Calculated properties

- Ta3Ag2 [I4/mmm], (110) surface, 9.5 Å film: HISS work function 4.73 eV
- (110) PtSbSe surface [Pmn2$_1$, No. 31], 9.6 Å slab: r2SCAN+D3(BJ) work function 4.75 eV
- Al5P2Sb3 [I-4m2]: DFT-HSE06 computed lowest direct band-gap energy E$_{dir}$ 1.312 eV, hole conductivity effective mass (directional harmonic mean) 0.246 mₑ
- Ir7Cu [Fm-3m], Li substituting for Cu, 1 in 4: TM mean density of states in a window of roughly ±0.4 eV centred on E$_F$ 1.085 states/eV per atom
- S$_5$SeTeZn$_7$ [R3m, No. 160]: DFT-PBEsol computed electronic gap between occupied and empty levels 0.180 eV
- PbSe [P6$_3$/mmc, No. 194]: DFT-PBEsol heat of formation -0.49 eV/atom; vs measured: PbSe (Fm-3m): formation enthalpy -23.9 kcal/mol (298 K)
- (110) FeMn$_4$Ta$_5$ surface [P4/mmm, No. 123], 4.3 Å slab: HISS (remark: doubtful) magnetic moment per atom 0.86 μB per atom
- AsB$_4$NP$_2$ [Cm, No. 8]: GFN1-xTB (tight binding) mean density of states in a window of roughly ±0.4 eV centred on E$_F$ 0.081 states/eV per atom
- beta-Al$_9$Mn$_3$Si, chromium replacing manganese (CrMn), substituted fraction x = 1/6: SOGGA (remark: doubtful: the moment doesn't fit the electron count, so bands are partly filled on this k-mesh) computed electronic gap between occupied and empty levels 0.000 eV
- SrCa3Sn2O8 [Amm2]: DFT-PBEsol V/N 14.0 A^3/atom
- (001) B19 PtV surface, 14.2 Å slab: DFT-HSE06 computed bandgap 0.00 eV
- (11$\bar{2}$0) In$_3$PSb$_2$ surface [P$\bar{3}$m1, No. 164], 4.0 Å slab: DFT-PBEsol average nearest-neighbor distance ⟨d$_{NN}$⟩ 2.673 Å, extent of the slab's atomic coordinates along the surface normal 3.605 Å, minimum interatomic distance 2.561 Å